crystal, system, functional, remark, intrinsic-atomic-orbital (IAO) charge of Al (ground state) [e]
amorphous ZrO2 film on amorphous Al2O3, Al atom (bonded to 4 O at 1.84 to 1.87 Å; 1.7 Å from the defect's centre; 2.7 Å into the amorphous Al2O3 from the interface) at an O vacancy (charge 0; 1.1 Å into the amorphous Al2O3 from the interface) in a stack, hybrid DFT (HSE06), one small model of the interface, 1.01
monoclinic HfO2(001)/amorphous SiO2 stack, added Al atom (bonded to 5 O at 1.81 to 2.06 Å; 1.3 Å into the monoclinic HfO2 from the interface) at an O vacancy with 2 Al in place of 2 Hf beside it (charge 0; 1.3 Å into the monoclinic HfO2 from the interface) in a stack, hybrid DFT (HSE06), one small model of the interface, 1.26